Simulation summary

1. FeNi7 [Fm-3m], interstitial nitrogen atom: r²SCAN binding energy of one added N atom -1.06 eV, volume that one added N atom takes up 7.6 Å³, change of the cell's net moment with one N atom added -0.87 μB
2. K2Dy4Cu4S9 [C2/m]: r²SCAN energy of formation -1.66 eV/atom
3. Na5Hg2 [C2/c]: r²SCAN density 4.13 g/cm³, energy above competing phases 12 meV/atom, cohesive energy 1.06 eV/atom, states at Fermi level 0.38 per eV per atom
4. TlHo3Te2 [Immm], (103) surface: r²SCAN adsorption energy of whole H2 in r2SCAN -0.28 eV